First-principles data

orthorhombic titanium disilicide in Cmcm, orthorhombic, silicon interstitial by r²SCAN (remark: not checked against measurements) → ΔVm (c axis) 0.0 Å³, effective attempt frequency from the Vineyard formula, c direction 5.5 THz, magnitude of the imaginary frequency at the saddle point along c 4.5 THz
orthorhombic calcium monosilicide in Cmcm, orthorhombic, V_CaV_Si by r²SCAN (remark: not checked against measurements; a lower path may exist; uses lower magnetic states in which it wasn't relaxed) → migration volume along b -0.5 Å³, Vineyard prefactor for migration along b 610 THz, unstable-mode frequency (magnitude) at the saddle point for diffusion along the b axis 3.6 THz
tetragonal Al4Ca in I4/mmm, tetragonal, aluminum interstitial by r²SCAN (remark: not checked against measurements) → ΔVm (c axis) 2.1 Å³, effective attempt frequency from the Vineyard formula, c direction 8.0 THz, magnitude of the imaginary frequency at the saddle point along c 1.8 THz
orthorhombic Cu3Al in Pmmn, orthorhombic, copper interstitial, a < b setting by r²SCAN (remark: not checked against measurements) → migration volume along b 0.1 Å³, Vineyard prefactor for migration along b 3.0 THz, unstable-mode frequency (magnitude) at the saddle point for diffusion along the b axis 0.7 THz
tetragonal zirconium trialuminide in I4/mmm, tetragonal, aluminum vacancy, tetragonal D0₂₃ phase, Pearson symbol tI16 by r²SCAN (remark: not checked against measurements) → migration volume in the basal plane -0.3 Å³, Vineyard prefactor of the jump rate, basal-plane hop 13 THz, modulus of the saddle-point imaginary phonon frequency for migration perpendicular to the c axis 3.8 THz
orthorhombic Al2Ti in Cmmm, orthorhombic, titanium vacancy, a < b setting by r²SCAN (remark: not checked against measurements; uses lower magnetic states in which it wasn't relaxed) → migration volume along b 1.5 Å³, Vineyard prefactor for migration along b 38 THz, unstable-mode frequency (magnitude) at the saddle point for diffusion along the b axis 3.0 THz
Os2Al3 in I4/mmm, interstitial Os by r²SCAN (remark: not checked against measurements; its lowest form is Os on Al's site plus Al interstitial; a lower path may exist; uses lower magnetic states in which it wasn't relaxed) → migration volume in the basal plane 3.4 Å³, Vineyard prefactor of the jump rate, basal-plane hop 3.6 THz, modulus of the saddle-point imaginary phonon frequency for migration perpendicular to the c axis 1.5 THz
orthorhombic nickel monosilicide in Pnma, orthorhombic, silicon interstitial by r²SCAN (remark: not checked against measurements; its lowest form is Si on Ni's site plus Ni interstitial) → migration volume along b -0.2 Å³, Vineyard prefactor for migration along b 26 THz, unstable-mode frequency (magnitude) at the saddle point for diffusion along the b axis 3.1 THz
Ti5Si3 in P63/mcm, Si vacancy by r²SCAN (remark: not checked against measurements; a lower path may exist; uses lower magnetic states in which it wasn't relaxed) → migration volume in the basal plane 9.6 Å³, Vineyard prefactor of the jump rate, basal-plane hop 46 THz, modulus of the saddle-point imaginary phonon frequency for migration perpendicular to the c axis 2.3 THz